DFT results

Compound  Case  Theory  Remark  log10 k_fwd (k_fwd in s⁻¹, adsorbed reactant) at 250 °C
amorphous HfO2 with 6.7 OH per nm²  reaction O-H* + HfCp(NMe2)3 → O-Hf(C5H5)(NMe2)2* + HNMe2 (HfCp(NMe2)3 = (cyclopentadienyl)tris(dimethylamido)hafnium) at a full inhibitor layer of butanoic acid (bound by nPrCOOH + OH* → C4H7O2* + H2O; 5.0 per nm²), 1.19 nm² cell, gas at 10 Pa  transition-state theory on ωB97M-V//r2SCAN+rVV10  not checked against measurements; from a constrained structure, not a true saddle; one patch of a glass that a learned potential made; with estimated vibrations  -74.2
bare W(110)  reaction Hf(OtBu)4 → C16H35HfO4* + H* (by C-H scission; Hf(OtBu)4 = tetrakis(tert-butoxo)hafnium) at a full inhibitor layer of butylphosphonic acid (bound by BuPO3H2 → PC4H10O3* + ½ H2; 5.4 per nm²), less one molecule per cell,, 1.48 nm² cell, gas at 10 Pa  transition-state theory on rev-vdW-DF2//r2SCAN+rVV10  not checked against measurements; from a constrained structure, not a true saddle; the reference layer relaxed to a lower form; with estimated vibrations  -36.7
amorphous Si3N4 with 4.3×10¹⁴ cm⁻² NH2 and 4.3×10¹⁴ cm⁻² NH  reaction N-H* + Si2Cl6 → N-SiCl3* + SiHCl3, in-plane cell area 1.16 nm², pressure of the gas 10 Pa  transition-state theory on rev-vdW-DF2//r2SCAN+rVV10  this method missed its lab check on sticking probabilities; a higher saddle may lie on the way; includes a surface proton's move; its edge-sharing tetrahedra may be unusually reactive; one patch of a glass that a learned potential made; the slab has a lower form; with estimated vibrations  6.3
clean TiN(100)  reaction Mo(NMe2)4 → C8H23MoN4* + H* (by C-H scission, on the surface's metal atoms; Mo(NMe2)4 = tetrakis(dimethylamido)molybdenum) at a full inhibitor layer of butanethiol (bound by BuSH → C4H9S* + ½ H2; 5.6 per nm²), less one molecule per cell,, in-plane cell area 1.78 nm², pressure of the gas 10 Pa  transition-state theory on optB88-vdW//r2SCAN+rVV10  not checked against measurements; from a constrained structure, not a true saddle; its electronic state is in doubt; the inhibitors move aside, over an unknown barrier; the reference layer relaxed to a lower form; with estimated vibrations  -30.3
bare ruthenium(0001)  reaction Ru(tmm)(CO)3 → Ru(tmm)(CO)2* + CO* (Ru(tmm)(CO)3 = tricarbonyl(trimethylenemethane)ruthenium) at a full inhibitor layer of pentanenitrile (bound by BuCN → C5H8N* + ½ H2; 2.5 per nm²), less one molecule per cell,, in-plane cell area 1.57 nm², pressure of the gas 10 Pa  transition-state theory on rev-vdW-DF2//r2SCAN+rVV10  not checked against measurements; a higher saddle may lie on the way; an unconfirmed saddle; the inhibitors move aside, over an unknown barrier; with estimated vibrations  10.5
methylated amorphous SiO2 (a model of SiOCH), with 2.8 Si-CH3 and 1.4 OH per nm²  reaction O-H* + Ru(chd)(CO)3 → O-Ru(CO)3(chd·H)* (Ru(chd)(CO)3 = tricarbonyl(1,3-cyclohexadiene)ruthenium) at a full inhibitor layer of bis(dimethylamino)dimethylsilane (bound by SiMe2(NMe2)2 + H* → SiC4H12N* + C2H7N; 0.7 per nm²), 1.45 nm² cell, gas at 10 Pa  transition-state theory on ωB97M-V//r2SCAN+rVV10  not checked against measurements; from a constrained structure, not a true saddle; one patch of a glass that a learned potential made; the slab may have a lower form; with estimated vibrations  -20.6
amorphous Al2O3 with 7.2 OH per nm²  reaction O-H* + Mo(PhEt)2 → O-Mo(PhEt)(PhEt·H)* (Mo(PhEt)2 = bis(ethylbenzene)molybdenum) at a full inhibitor layer of acetic acid (bound by AcOH + OH* → C2H3O2* + H2O; 5.4 per nm²), 1.11 nm² cell, gas at 10 Pa  transition-state theory on rev-vdW-DF2//r2SCAN+rVV10  not checked against measurements; an unconfirmed saddle; one patch of a glass that a learned potential made; the reference layer relaxed to a lower form; the slab has a lower form; with estimated vibrations  -33.0
amorphous Ta2O5 with 4.7 OH per nm²  reaction O-[C5H13O2Si]* + HfCl4 → O-HfCl3* + [C5H13O2Si]Cl at a full inhibitor layer of trimethoxy(propyl)silane (bound by Si(nPr)(OMe)3 + H* → SiC5H13O2* + CH4O; 1.6 per nm²), 1.27 nm² cell, gas at 10 Pa  transition-state theory on HSE06-D3(BJ)//r2SCAN+rVV10  not checked against measurements; one patch of a glass that a learned potential made; the slab has a lower form; with estimated vibrations  -6.2